DFT results

Calculations on MgCd5S6 in P3m1 with DFT-r2SCAN (remark: without LO-TO splitting) yield a top zone-centre optical mode of 369 1/cm.
Calculations on In5Sb3Se3 in Pmm2 with GAM (remark: without LO-TO splitting) yield a top zone-centre optical mode of 209 1/cm.
Calculations on LuNi4Sn in Cmmm with DFT-HSE06 (remark: without LO-TO splitting) yield a top zone-centre optical mode of 323 1/cm.
Calculations on CaZnGa in P63/mmc (at 0.5 GPa) with SevenNet-l3i5 (machine-learned potential) (remark: without LO-TO splitting) yield a top zone-centre optical mode of 185 1/cm.
Calculations on SrMg2Cu in R3m with SevenNet-l3i5 (machine-learned potential) (remark: without LO-TO splitting) yield a top zone-centre optical mode of 270 1/cm.
With DFT-PBEsol, we obtain for Ga5P4As in R3m (remark: without LO-TO splitting) a top zone-centre optical mode of 378 1/cm.
Calculations on TeSe2 in C2 (+1.6% uniaxial strain parallel to [010]) with HSE06+D3 (remark: without LO-TO splitting) yield a top zone-centre optical mode of 236 1/cm.
Calculations on CaNbP2 in R-3m with DFT-PBEsol (remark: without LO-TO splitting) yield a top zone-centre optical mode of 375 1/cm.
With DFT-PBEsol, we obtain for Ti4ZnInN2 in P-6m2 (uniaxial ε_[1-100] = -3%, ε⊥ = 0) (remark: without LO-TO splitting) a top zone-centre optical mode of 653 1/cm.
Calculations on Ga7Sb5As2 in R3m (at 2 GPa) with DFT-PBEsol (remark: without LO-TO splitting) yield a top zone-centre optical mode of 260 1/cm.
With DFT-PBEsol, we obtain for KMnSe2 in I-4m2 (in the unit cell of KMnTe2) (remark: without LO-TO splitting) a top zone-centre optical mode of 199 1/cm.
With optB88-vdW, we obtain for PNO2H6 in C2/m (remark: without LO-TO splitting) a top zone-centre optical mode of 1922 1/cm.
Calculations on NaGeCl3 in R3c with GAM (remark: without LO-TO splitting) yield a top zone-centre optical mode of 281 1/cm.
With DFT-r2SCAN, we obtain for CaLaNiCu in Amm2 (-4.5% uniaxial strain along [001], other dimensions held) (remark: without LO-TO splitting) a top zone-centre optical mode of 189 1/cm.
With DFT-PBEsol, we obtain for Co3Si in P6_3/mmc (under biaxial strain of +3% in the (10-10) plane, other dimensions fixed) (remark: without LO-TO splitting) a top zone-centre optical mode of 328 1/cm.
Calculations on MnNi3S4 in P-43m (biaxially strained by -2.25% in the (110) plane) with DFT-PBEsol (remark: without LO-TO splitting) yield a top zone-centre optical mode of 449 1/cm.
With DFT-HSE06, we obtain for CdIn2SiO6 in R-3 (remark: without LO-TO splitting) a top zone-centre optical mode of 746 1/cm.
With DFT (LDA), we obtain for ZnHg3Te4 in R3m (remark: without LO-TO splitting) a top zone-centre optical mode of 187 1/cm.
With DFT-r2SCAN, we obtain for TaNb2SiC4 in P3m1 (remark: without LO-TO splitting) a top zone-centre optical mode of 708 1/cm.
With DFT-r2SCAN, we obtain for Ca2ThS4 in Cmmm (-3% uniaxial strain parallel to [001]) (remark: without LO-TO splitting) a top zone-centre optical mode of 290 1/cm.
With DFT-r2SCAN, we obtain for CdTlP3O6 in R3 (remark: without LO-TO splitting) a top zone-centre optical mode of 1086 1/cm.
Calculations on Cu2TeBr6 in R-3 (+1.2% uniaxial strain along [1-100]) with rVV10 (remark: without LO-TO splitting) yield a top zone-centre optical mode of 194 1/cm.
With MACE-MPA-0 (machine-learned potential), we obtain for ScIr2Al3 in P6/mmm (remark: without LO-TO splitting) a top zone-centre optical mode of 415 1/cm.
With DFT-PBEsol, we obtain for Y3TaO7 in Cmcm (remark: without LO-TO splitting) a top zone-centre optical mode of 873 1/cm.